| formula | symmetry | system | method | remark | result | lab value |
|---|---|---|---|---|---|---|
| LiCuZrS3 | Cmcm | - | GGA-PBE | - | volume 18.4 Å^3/atom | - |
| α-cristobalite SiO$_{2}$ | - | +1.5% biaxial strain in the (001) plane | r²SCAN | - | total (electronic + ionic) dielectric constant 3.9 | unstrained SiO2 (cristobalite, P41212): static permittivity 3.81 (ceramic, microwave frequency) |
| ordered Cs$_{0.5}$Rb$_{0.5}$H | P4/mmm | - | vdW-DF-C09 | - | C$_{13}$ -1.75 GPa; C$_{33}$ 50.39 GPa; C$_{44}$ 6.29 GPa; ν$_{VRH}$ 0.196; isotropic aggregate V$_{P}$ 2.900 km/s; polycrystalline shear wave velocity 1.783 km/s | - |
| intermetallic NbW | Cmmm | at 9 GPa | PET-OMat-S (machine-learned potential) | without LO-TO splitting | top zone-centre optical mode 239 cm⁻¹ | - |
| NbWO$_{4}$ (niobium tungsten oxide) | Cmmm | +1.2% biaxial strain in the (001) plane | LDA | - | average DOS within approximately ±0.2 eV of the Fermi level 0.487 states/eV per atom | - |
| ordered Sn$_{0.25}$Ge$_{0.75}$O$_{2}$ | C2/m | +1% uniaxial strain along [001] | LDA | - | hole effective mass (harmonic mean over directions) 1.367 m0; strain-induced change in total energy 0.507 meV per atom; uniaxial stress σ (positive in tension) 1.763 GPa | - |
| half-Heusler ZrNiGe | F-43m | - | GGA-PBE | - | volume 17.2 Å^3/atom | - |
| TaCo3 | P63/mmc | at 5 GPa | RPBE | doubtful: it includes the strain energy of another functional's geometry | enthalpy difference with respect to the R-3m structure 11.81 meV per atom | - |